Computed values

evGW0@r²SCAN gives RbScGaF7 in Immm a calculated electronic band gap of 10.04 eV.